Crystal & Space group & Case & Functional & Remark & Result \\
\hline
rhombohedral Sc$_{3}$InO (scandium indium oxide) & R$\bar{3}$m & O-site P ($\mathrm{P_{O}}$), 1/7 substitution & optPBE-vdW & doubtful: it includes the strain energy of another functional's geometry & energy of substitution 4.3 eV \\
inverse Heusler CoMn$_{2}$Ge & - & - & PBEsol & doubtful: the average over energy may be far from the value at the Fermi level itself, and can even change the other way & density of states within about 0.4 eV of the Fermi energy 0.778 states/eV per atom; electron spin polarization in an energy window around E$_{F}$ 65.17 % \\